1. Sc4InTl3O8 in Pm, no. 6: HSE06 mean Tl–neighbor distance (3 nearest neighbors) 2.648 Å, mean In–neighbor distance (3 nearest neighbors) 2.402 Å